Q: What does r²SCAN give for the (110) surface of TiVZn4 (space group P4/mmm) (7.7 Å film) (remark: doubtful)?
A: The net magnetic moment is 0.2 μB/atom.

Task: estimate the GGA-PBEsol result for the (010) surface of Fe5As (space group Cmmm) (11.8 Å film).
Answer: net magnetic moment 1.7 μB/atom

Task: estimate the r²SCAN result for a (10-10)-oriented Al4CoRh2Ir surface (space group R-3m) (6.0 Å slab).
Answer: net magnetic moment 0.1 μB/atom

Q: What does r²SCAN give for a slab model of the (10-10) surface of CrAg2O2 (≈10-Å-thick layer)?
A: The net magnetic moment is 0.5 μB/atom.

Q: What does LDA give for MnSO4 (space group Cmcm)?
A: The net magnetic moment is 0.8 μB/atom.

Task: estimate the HSE result for SnCrCu2S4 (space group P-42m).
Answer: net magnetic moment 0.5 μB/atom

Task: estimate the GGA-PBEsol result for CoFe3B2 (space group Fmm2).
Answer: net magnetic moment 1.0 μB/atom

Q: What does r²SCAN give for a (110)-oriented Ga8Co2Mn surface (space group Cmmm) (19.2 Å slab)?
A: The net magnetic moment is 0.3 μB/atom.

Q: What does BEEF-vdW give for a (10-10)-oriented Al6FeSi2 surface (space group P-62m) (5.8 Å slab)?
A: The net magnetic moment is 0.1 μB/atom.

Task: estimate the HISS result for Fe4Mn3 (space group C2/m).
Answer: net magnetic moment 3.1 μB/atom

Q: What does r²SCAN give for a 2D slab of Pt3MnO8 (space group R-3m) (2L) (remark: not the ground state)?
A: The net magnetic moment is 0.2 μB/atom.

Q: What does r2SCAN+rVV10 give for a (100)-oriented Ag2Au6Mn surface (space group C2/m) (8.6 Å slab)?
A: The net magnetic moment is 0.5 μB/atom.